Compound, Space group, Functional, Formation energy from the elements [eV per atom]
NaScSSe, R3m, DFT-PBEsol, -1.7
NbRuCo2, No. 38, PET-OMat-S (machine-learned potential), -0.1
W3GaC2, No. 194, DFT-PBEsol, 0.1
Ba2Zn2PSbO, No. 8, DFT-PBEsol, -1.2